| Crystal | System | Method | Result |
|---|---|---|---|
| gaseous AsCl2(NEt2)⁻ | doublet, anion of: dichloro(diethylamino)arsine | ωB97X-D3(BJ) | distance from central As to ligand Cl 2.522 Å; As–N distance 1.814 Å; ∠Cl–As–Cl 176 degrees; angle Cl-As-N 92 degrees |
| gaseous AsCl2(OtBu) | name: (tert-butoxy)dichloroarsine | ωB97X-D3(BJ) | distance from central As to ligand Cl 2.191 Å; As–O distance 1.727 Å; ∠Cl–As–Cl 97 degrees; smallest Cl–As–O bond angle 103 degrees; maximum Cl–As–O valence angle 104 degrees |